{"compound": "B2 Co1 Ir2 Sc1", "space_group": "Cccm, No. 66", "method": "PBEsol", "formation energy [eV per atom]": -0.6}
{"compound": "As1 Au1 O2 Ti4", "space_group": "P6̄m2, No. 187", "method": "r2SCAN", "resistivity at 300 K [μΩ cm]": 122}
{"compound": "KLi2As", "space_group": "R3m", "method": "PBEsol+SOC", "remark": "doubtful: the gap is so narrow that the bands may be crossed or inverted", "theoretical smallest direct gap [eV]": 0.182}
{"compound": "Li1 Ru1 Sb1 Zr1", "space_group": "F4̄3m, No. 216", "method": "PBEsol", "formation energy [eV per atom]": -0.6}